- Fe17Ni12(110) (I-43m): r2SCAN surface energy 2.21 J/m²
- K2Ti4O9 (C2/m): r2SCAN+rVV10 formation energy -3.16 eV per atom
- Pr24Mg7Nb (P4/mmm): r2SCAN (remark: 4f moments left out; the magnetic order is undecided) largest atomic moment 0.30 μB, magnetisation 0.00 T, size of the spin polarisation at Fermi level 0.00 %, lead of parallel spins over the best other order -15 meV per magnetic atom
- Mg2Zn3SeS4 (I-4m2): r2SCAN shear modulus 27 GPa, Young's modulus 71 GPa
- Mn2HfSe6 (P-3m1): r2SCAN+U (remark: the magnetic order is undecided) largest atomic moment 3.80 μB, magnetisation 0.32 T, size of the spin polarisation at Fermi level 96 %, lead of parallel spins over the best other order 0.0 meV per magnetic atom
- ScZr8Nb7C16 (P-1): PBEsol shear modulus 195 GPa, Young's modulus 471 GPa
- Hf3Ta2Ge3C (P63/mcm): r2SCAN magnetic moment 0.00 μB per atom
- ThPSe(001) (P4/nmm): r2SCAN adsorption energy of F by r2SCAN -1.13 eV
- KNF5 (P-1): HSE06 computed band gap 4.50 eV
- La24DyGa7O48 (Cm): r2SCAN volume 15.9 Å³ per atom
- AuIn3 (P42/n), (210) surface: r2SCAN (remark: perhaps lowered by a distortion) surface energy 0.44 J/m²
- LaMnSbO6(10-11) (P312): r2SCAN+U surface energy 1.13 J/m²